* Co5Ni2 in C2/m, (112) surface: r2SCAN surface energy 2.28 J/m²
* CuEr4Na3O32Pd24 in R3, No. 146: PBEsol volume 11.7 Å³ per atom
* CuO8V3 in P-1, No. 2: r2SCAN+rVV10 (remark: with most of the surface rearranged) elongation of the equilibrium shape 1.17, flatness of the equilibrium shape 1.68, share of the equilibrium shape on its main form of face 44 %, mean surface energy of the equilibrium shape 0.41 J/m², formation energy of a 5 nm particle -2.207 eV per atom, sphericity of the equilibrium shape 0.81
* CuS3ScSr in Cmcm, No. 63: r2SCAN density 4.03 g/cm³, energy above competing phases -46 meV/atom, cohesive energy 4.96 eV/atom
* In3Se in R-3m, No. 166: r2SCAN+rVV10 shear modulus 20 GPa, Young's modulus 51 GPa
* O17Sn4W4 in P1, No. 1: r2SCAN+U density 7.32 g/cm³, energy above competing phases 81 meV/atom
* BaMnO5Y2 in Pnma, No. 62: r2SCAN+U bulk modulus 132 GPa
* S5Se3Sn4 in R3m, No. 160: r2SCAN+rVV10 formation energy -0.48 eV per atom
* BeO4Sr3 in Pbcm, No. 57: r2SCAN+rVV10 net magnetic moment 0.00 μB per atom
* BBe4PS4 in Pmn2_1, No. 31, Li-for-Be substitution: r2SCAN, against HSE06's band edges defect's deepest level, from the nearer band edge 0.85 eV, dopant acceptor level above the valence-band top 0.85 eV
* B11C5P11Si5 in Pmm2, No. 25: r2SCAN+rVV10 calculated least direct gap 0.86 eV
* Bi7K3Ni6Sc6Se3SrY2 in R3m, No. 160: r2SCAN+rVV10 density 6.15 g/cm³, cohesive energy 4.33 eV/atom, states at Fermi level 0.146 per eV per atom
* BaGeNaO6Ta in F-43m, No. 216: HSE06 net magnetic moment 0.00 μB per atom
* PdAlTe2 in R-3m: r2SCAN+rVV10 formation energy -0.39 eV per atom
* LuPd7 in Fm-3m: r2SCAN volume 15.7 Å³ per atom
* As2La4RbTe3 in R-3m, No. 166: r2SCAN mean surface energy of the equilibrium shape 0.44 J/m², share of the equilibrium shape on its main form of face 83 %, flatness of the equilibrium shape 1.28, elongation of the equilibrium shape 1, sphericity of the equilibrium shape 0.83, formation energy of a 5 nm particle -1.676 eV per atom
* Be7HgTe8 in P-42m, No. 111: r2SCAN largest coupling of a shear thickness vibration 0.7 %, largest transverse coefficient e31,f of a clamped film 0.17 C/m², largest harvesting figure e31,f²/ε 0.3 GPa
* Au2C2Ti3 in P-3m1, No. 164: r2SCAN density 9.91 g/cm³, energy above competing phases 39 meV/atom, cohesive energy 5.89 eV/atom, states at Fermi level 0.37 per eV per atom
* Ba3UO6 in R-3, (01-12) surface: r2SCAN+rVV10 ionization potential 3.97 eV
* Rb2Cu3AlS4 in Ibam: HSE06 calculated least direct gap 3.07 eV, calculated band gap with spin-orbit coupling 3.00 eV
* Ni3InC in Cmcm: r2SCAN formation energy 0.03 eV per atom
* Fe2Mg2Ti3 in I4/mmm, No. 139: r2SCAN calculated band gap 0.00 eV
* Au2CMo2O2(0001) in P-3m1, No. 164: r2SCAN work function 7.44 eV
* BiCuI4 in P4_122, No. 91: r2SCAN+rVV10 net magnetic moment 0.00 μB per atom
* CuPd7S8 in P-4, No. 81: r2SCAN volume 17.3 Å³ per atom
* BiRh2O3F3 in P31m: r2SCAN+rVV10 formation energy -1.50 eV per atom
* LaRu in Cmcm: r2SCAN net magnetic moment 0.00 μB per atom
* Cu2KRbTe2 in Cm, No. 8: r2SCAN formation energy -0.69 eV per atom
* 1T-vanadium diselenide: r2SCAN density 5.36 g/cm³, energy above competing phases 14 meV/atom, cohesive energy 4.08 eV/atom, states at Fermi level 0.43 per eV per atom
* Hf2Hg in P6_3/mmc, No. 194: r2SCAN density 13.97 g/cm³, cohesive energy 4.48 eV/atom, states at Fermi level 0.681 per eV per atom
* Ba3Se5V(011) in Pnma, No. 62, slab: large: the study of adsorption in HSE06 (starting from r2SCAN+rVV10's structures) adsorption energy of H by HSE06 -0.39 eV
* Sc2(CN2)3 (scandium carbodiimide) in R-3c, No. 167, (11-20) face: r2SCAN surface energy 0.67 J/m²